Computed values

[HSE06 hybrid DFT] Ba4Nd4Zn3PtO15 (P6_3mc, #186) (remark: 4f levels left out): calculated band gap = 4.28 eV
[r2SCAN+U] SrMgFe(PO4)2 (P-1, #2): calculated band gap = 3.33 eV